DFT results

We ran HSE06 on r²SCAN geometries on an O atom (neighbours Ga at 1.82 Å (which has 4 O), Ga at 1.98 Å (5 O), In at 2.11 Å (5 O); 2.43 Å from the defect) at an O vacancy (charge +1; the missing O was bonded to 1 In and 2 Ga; nearest metals Ga at 1.8 Å, Ga at 2.0 Å, In at 2.3 Å, In at 3.3 Å and Ga at 3.5 Å) in In-Ga-O in the amorphous phase (In:Ga at. ratio 1:2) (remark: a learned potential made the glass; it may ionize in a larger cell; this form is never the stable one in HSE06) and found that its local s spin magnetization inside the PAW sphere is 0.009 electrons and its p-electron spin moment of the atom within its PAW sphere is 0.037 electrons.
We ran rev-vdW-DF2 on atomic S adsorbed on bare NiSi(010), in the setting Pnma, whose b is the shortest axis (coverage 0.89 per nm²) (remark: the thin slab distorts; the surface is metastable, as it has a lower form; a bond of the surface opens) and found that its shortest interfacial S-Ni bond, adsorbate S to substrate Ni is 2.36 Å.
When ligand loss from adsorbed Rh(cyclo[C(CH2)CHCHCHCH])(chd) to give Rh(chd)* and cyclo[C(CH2)CHCHCHCH]* on Rh(211) (chd: 1,3-cyclohexadiene) is calculated with harmonic transition-state theory on RPBE//rev-vdW-DF2 (remark: no saddle, as the path falls straight to the products), the log10 of the reverse rate coefficient in s⁻¹ per surface site at 300 °C, for unit coverages of the reacting species is 5.7.
When As on Si's site next to B on Si's site in α-quartz SiO2 [P3221] (charge -1, spin 1/2, about C1 symmetry, nucleus: Si with 4 O at 1.60 to 1.63 Å, 3.19 Å from the atom with the most spin) is calculated with r²SCAN on HSE06 geometries (remark: this charge is never the stable one; the isotropic part lacks core polarization), the isotropic hyperfine interaction with the ²⁹Si nucleus is -5.22 MHz and the b(²⁹Si) (A∥ = a + 2b) is -2.33 MHz.
We ran r²SCAN+SOC + Boltzmann transport with a constant mean free path on L21 ScPt2Sn (at the r2SCAN equilibrium geometry) (remark: not checked against measurements; the lattice has imaginary phonons at 295 K in one or more functionals) and found that its three-axis-averaged transverse orbital Δρ/ρ(0) at Bℓ = 100 T nm (ℓ the mean free path) is 1.3 %, its three-axis-averaged transverse orbital Δρ/ρ(0) at Bℓ = 1000 T nm (ℓ the mean free path) is 44 %, its orbital contribution to the longitudinal magnetoresistance at Bλ = 100 T nm, averaged over x, y and z is 0.61 % and its orbital contribution to the longitudinal magnetoresistance at Bλ = 1000 T nm, averaged over x, y and z is 16 %.
When amorphous Si3N4 with 4.3 NH2 and 4.3 NH per nm², with adsorbed HfI4 (molecular adsorbate, areal density 0.86 nm⁻²) is calculated with r²SCAN+rVV10 (remark: one small patch, and a learned potential made the glass; the surface is metastable, as it has a lower form; at best metastable, as a reacted form is lower in r2SCAN+rVV10), the deformation energy of the substrate is 0.91 eV, the adsorbate preparation energy is 2.69 eV, the interaction energy of the strained adsorbate and surface in the distortion/interaction analysis is -5.54 eV, the nonlocal dispersion contribution to the adsorption energy is -0.75 eV, the zero-point energy change upon adsorption (ΔZPE) is 0.02 eV and the harmonic wavenumber of the highest-frequency adsorbate mode is 185 1/cm.
We ran r²SCAN-D4//ωB97X-D3(BJ) on the gas-phase dissociative ionization e⁻ + AlBr3(PMe3) → AlBr3 + PMe3⁺ + 2 e⁻ (remark: not checked against measurements) and found that its thermochemical threshold at 0 K is 9.16 eV.
We ran rev-vdW-DF2 on free-standing 2H-WS2 monolayer with Ir at the W site (remark: such values missed their lab check) and found that its trap level Et − Ev (1-/0) is 1.30 eV, its trap depth Ec − Et (1-/0) is 0.56 eV and its absolute (0/-1) transition level (vacuum level = 0) is -4.62 eV.
When an O atom (bonded to 1 In, 1 Ga and 1 Zn; 3.06 Å from the defect) at interstitial H (charge -1; as a hydroxyl; nearest metals Zn at 2.3 Å, Ga at 2.3 Å, In at 2.5 Å, Ga at 2.8 Å and In at 2.8 Å) in a-InGaZnO4 obtained at a quenching rate of 3 K ps⁻¹ is calculated with DFT (r2SCAN) (remark: such values missed their lab check; a learned potential made the glass; it may ionize in a larger cell; metals trap two of the electrons, and in HSE06 such forms are almost never as stable as charge +1), the nuclear quadrupole coupling constant C_Q of ¹⁷O is 5.45 MHz and the electric field gradient asymmetry parameter is 0.44.
We ran rev-vdW-DF2 on adsorbed BBr3 on Mo(110) (remark: some starts fell apart, so it may be short-lived) and found that its nearest-neighbour Br_ads–Mo_surf distance is 2.74 Å and its max. Br-B bond length (adsorbate) is 1.94 Å.
We ran r²SCAN molecular dynamics on the recoil ejection of NH2 from the surface of amorphous Si2N2O with 1.7 NH2, 3.4 OH and 3.4 NH per nm² (kick along the outward normal to the group NH2 as a whole, which has 1 N-Si bond to the surface and whose N lies 0.66 Å below the highest atom, 1.18 nm² cell at 0 K) (remark: not checked against measurements; a learned potential made the glass; the threshold for a recoil of one of its atoms alone could be quite different) and found that its recoil energy threshold is 5.55 eV and its minimum recoil energy for ejection over the removal energy at frozen geometry is 1.12.
When the reaction MoOCl4(g) + 6 SiHCl3(g) + H2(g) → MoSi2(s) + 4 SiCl4(g) + 6 HCl(g) + H2O(g) is calculated with r²SCAN+rVV10//rev-vdW-DF2 (remark: this method missed its lab check, putting depositions too far uphill), the ΔEel for the reaction is 0.77 eV, the reaction free energy at 200 °C with each gas at 1 bar is -0.65 eV, the reaction free energy at 300 °C with each gas at 1 bar is -0.96 eV and the reaction free energy at 400 °C with each gas at 1 bar is -1.26 eV.